Calculated properties

When Au_Si–C_i in Si (charge 0, spin 3/2, about Cs symmetry, nucleus: C with 3 Si at 1.81 to 1.83 Å, part of the defect and with the most spin) is calculated with r²SCAN on HSE06 geometries (remark: a state with opposed spins is lower; the ground state is unsure), the Voronoi atomic spin population ρ is 0.581 electrons.